Task: estimate the DFT (r2SCAN) result for the Y3GeTe2 (10-10) surface (#164) (11.0 Å thick film).
Answer: surface energy 1.12 J/m²

Task: estimate the r2SCAN+D4 result for the ordered Cd0.6Zn0.4S (100) surface (#5) (13.4 Å thick film) (remark: doubtful: it includes the strain energy of another functional's geometry).
Answer: surface energy 1.00 J/m²

Task: estimate the hybrid DFT (HSE06) result for the Y6AsN2S2 (110) surface (#12) (5.3 Å thick film) (remark: doubtful: it includes the strain energy of another functional's geometry).
Answer: surface energy 1.08 J/m²

Task: estimate the DFT (r2SCAN) result for the Nb4GeC2Sb (11-20) surface (#187) (6.5 Å thick film).
Answer: surface energy 2.07 J/m²

Task: estimate the DFT (LDA) result for the NaCl-type ruthenium monohydride (110) surface (11.2 Å thick film) (remark: doubtful: it includes the strain energy of another functional's geometry).
Answer: surface energy 2.81 J/m²

Q: What does DFT (PBEsol) give for the GaPd4Y5 (110) surface (#123) (4.9 Å thick film)?
A: The surface energy is 1.11 J/m².

Q: What does r2SCAN+rVV10 give for the Bi2PtNi (11-20) surface (#164) (6.4 Å thick film)?
A: The surface energy is 1.03 J/m².

Q: What does hybrid DFT (HSE06) give for the (100) surface of PdNi4 (I4/mmm) (8.9 Å film) (remark: doubtful: it includes the strain energy of another functional's geometry)?
A: The surface energy is 1.28 J/m².

Q: What does DFT (LDA) give for the Rh2NpGe2 (100) surface (#139) (6.1 Å thick film) (remark: doubtful: it includes the strain energy of another functional's geometry)?
A: The surface energy is 1.99 J/m².

Q: What does hybrid DFT (HSE06) give for the GaTi3C (100) surface (#127) (11.6 Å thick film) (remark: doubtful: it includes the strain energy of another functional's geometry)?
A: The surface energy is 2.43 J/m².

Q: What does r2SCAN+SOC give for the (110) surface of Ti2Pt2InBi (I-42d) (6.6 Å film) (remark: doubtful: it includes the strain energy of another functional's geometry)?
A: The surface energy is 1.57 J/m².

Task: estimate the hybrid DFT (HSE06) result for the AlGa2As3 (010) surface (#9) (3.5 Å thick film).
Answer: surface energy 0.50 J/m²

Q: What does hybrid DFT (HSE06) give for the (100) surface of Ti2Pd2Ag (P4/mbm) (7.4 Å film) (remark: doubtful: it includes the strain energy of another functional's geometry)?
A: The surface energy is 1.96 J/m².

Q: What does DFT (PBEsol) give for the (100) surface of CoAu2Zn5 (I4/mmm) (5.9 Å film)?
A: The surface energy is 1.30 J/m².

Task: estimate the DFT (PBEsol) result for the LaCa5N4 (100) surface (#12) (22.7 Å thick film).
Answer: surface energy 0.59 J/m²

Task: estimate the PET-OMat-S (machine-learned potential) result for the (001) surface of KMnF3 (P21/m) (8.8 Å film) (remark: not the ground state).
Answer: surface energy 0.45 J/m²

Task: estimate the HSE12s result for the Ta3B2 (101) surface (#127) (4.3 Å thick film) (remark: doubtful: it includes the strain energy of another functional's geometry).
Answer: surface energy 3.98 J/m²

Q: What does DFT (r2SCAN) give for the YSrSe2F (100) surface (#129) (10.1 Å thick film) (remark: doubtful: it includes the strain energy of another functional's geometry)?
A: The surface energy is 0.83 J/m².

Q: What does DFT (r2SCAN) give for the (100) surface of SrTiO3 (P21/m) (5.4 Å film)?
A: The surface energy is 0.81 J/m².

Q: What does DFT (LDA) give for the Sn5Se5S (100) surface (#12) (12.2 Å thick film) (remark: doubtful: it includes the strain energy of another functional's geometry)?
A: The surface energy is 0.73 J/m².

Q: What does hybrid DFT (HSE06) give for the AlZn2PdY4 (10-10) surface (#166) (4.3 Å thick film) (remark: doubtful: it includes the strain energy of another functional's geometry)?
A: The surface energy is 1.24 J/m².

Q: What does hybrid DFT (HSE06) give for the SnFeMn2 (110) surface (#216) (4.2 Å thick film) (remark: doubtful: it includes the strain energy of another functional's geometry)?
A: The surface energy is 0.57 J/m².

Q: What does DFT (LDA) give for the C14 Laves phase Cr2Ti (10-10) surface (4.2 Å thick film) (remark: doubtful: it includes the strain energy of another functional's geometry)?
A: The surface energy is 3.26 J/m².

Task: estimate the MS1 result for the AlGaNSb (010) surface (#9) (7.5 Å thick film) (remark: doubtful: it includes the strain energy of another functional's geometry).
Answer: surface energy 0.60 J/m²